DFT results

We ran ωB97X-D3(BJ) on the homogeneous gas reaction in which HfF$_{4}$ and BBr$_{3}$ swap ligands to yield HfBrF$_{3}$ and BBr$_{2}$F and found that its Hf–F interatomic distance for the bond that reacts in the first reactant is 1.90 Å, its Hf-F Mayer BO (reacting bond, reactant 1) is 0.98, its Hirshfeld stockholder charge of the first reactant's hafnium atom is 1.07 e, its reacting B-Br bond distance in reactant 2 is 1.89 Å, its MBO of the reacting B–Br bond in reactant 2 is 1.38 and its Hirshfeld charge of the boron atom in the second reactant is 0.09 e. We ran ωB97X-D3(BJ) on the gas-phase ligand exchange HfH3F + BH3 → HfH4 + BH2F and found that its Hf–F interatomic distance for the bond that reacts in the first reactant is 1.89 Å, its Hf-F Mayer BO (reacting bond, reactant 1) is 1.04, its Hirshfeld stockholder charge of the first reactant's hafnium atom is 0.81 e, its reacting B-H bond distance in reactant 2 is 1.20 Å, its MBO of the reacting B–H bond in reactant 2 is 0.98 and its Hirshfeld charge of the boron atom in the second reactant is 0.18 e. When the gas-phase proton-transfer reaction HfF$_{4}$ + CH$_{3}$CH$_{2}$OH → Hf(CH$_{3}$CH$_{2}$O)F$_{3}$ + HF is calculated with ωB97X-D3(BJ), the Hf–F interatomic distance for the bond that reacts in the first reactant is 1.90 Å, the Hf-F Mayer BO (reacting bond, reactant 1) is 0.98, the Hirshfeld stockholder charge of the first reactant's hafnium atom is 1.07 e, the reacting H-O bond distance in reactant 2 is 0.96 Å and the MBO of the reacting H–O bond in reactant 2 is 0.98. When the protonolysis channel of the gas-phase HfF$_{4}$ + (CH$_{3}$)$_{3}$CNH$_{2}$ reaction leading to Hf((CH$_{3}$)$_{3}$CNH)F$_{3}$ + HF is calculated with ωB97X-D3(BJ), the Hf–F interatomic distance for the bond that reacts in the first reactant is 1.90 Å, the Hf-F Mayer BO (reacting bond, reactant 1) is 0.98, the Hirshfeld stockholder charge of the first reactant's hafnium atom is 1.07 e, the reacting H-N bond distance in reactant 2 is 1.02 Å and the MBO of the reacting H–N bond in reactant 2 is 0.99.